With ωB97M-V//r²SCAN+rVV10, we obtain for the reaction Zr(hfac)4* → Zr vacancy + Zr(hfac)4(g) at a top Zr atom (originally bonded to 6 F) on ZrF4 in the amorphous phase (A = 1.39 nm² per surface cell) (remark: not checked against measurements; a state may be metastable; crowded by its periodic images; one site of one small amorphous model) an E_des(etch product) of 1.68 eV.
With RPBE//r²SCAN+rVV10, we obtain for the reaction Ga(CF3COO)3* → Ga vacancy + Ga(CF3COO)3(g) at a top Ga atom (originally bonded to 5 F) on GaF3(01-12) surface at its five-coordinated site (A = 2.01 nm² per surface cell) (remark: not checked against measurements; a state may be metastable) an E_des(etch product) of -0.13 eV.
Calculations on the reaction HfI2* + 2 F* → Hf vacancy + HfF2I2(g) at a top Hf atom (originally bonded to 6 F) on amorphous HfOF2 (1.39 nm² cell) with r²SCAN+rVV10 (remark: not checked against measurements; a state may be metastable; one site of one small amorphous model) yield an E_des(etch product) of 2.75 eV.
With r²SCAN+rVV10, we obtain for the reaction Hf(CF3COO)4* → Hf vacancy + Hf(CF3COO)4(g) at a top Hf atom (originally bonded to 6 F; already out on the surface, 6.3 Å from its lattice site) on F-terminated m-HfO2(-111) (18.3 F nm⁻²) (reconstructed surface, 1.31 nm² cell) (remark: not checked against measurements; crowded by its periodic images; includes a rearrangement of the surface; the surface has many rebuilt forms, and lower ones may exist; the surface is metastable, as it has a lower form) an E_des(etch product) of 4.89 eV.
Calculations on the reaction Al(PEt3)* + 3 F* → AlF3(PEt3)(g) at the added Al atom (originally bonded to 5 F) on α-AlF3(01-12) with one added AlF3 unit (1.92 nm² cell) with rev-vdW-DF2//r²SCAN+rVV10 (remark: not checked against measurements; a state may be metastable) yield an E_des(etch product) of 2.34 eV.